crystal	space group	system	method	result
FeAl3Si2	Pbcn	Bi substituting for Si, 1 in 8	DFT-LDA	substitution energy 1.82 eV
orthorhombic CKNS(010)	Pbcm, No. 57	6.6 Å film	GGA-PBEsol	surface energy 0.16 J/m2
trigonal InSe3Y	P3m1, No. 156	-	r2SCAN+D3(BJ)	volume 28.8 Å³/atom
monoclinic Cd2CuGaS4(010)	Cm, No. 8	3.9 Å film	r²SCAN	electron affinity 3.57 eV
rhombohedral ClCsF2	R-3m, No. 166	-	HSE	computed widest gap near the Fermi level 5.604 eV; computed gap between filled and empty levels 5.604 eV
tetragonal HgIrMoNi	I4/mmm, No. 139	-	SG4	density of states within about 0.4 eV of the Fermi level 0.607 states/eV per atom; energy of mixing from HgMoIr2 and HgMoNi2 in the P4/mmm structure -2.589 meV/atom
tetragonal Pd2Ti	I4/mmm, No. 139	substitutional Pb impurity at the Pd site (Pb_Pd), 1 in 18	r2SCAN+rVV10	substitution energy 0.46 eV
monoclinic Ge3La4SiZn4	C2, No. 5	-	MACE-MPA-0 (machine-learned potential)	bulk modulus 68 GPa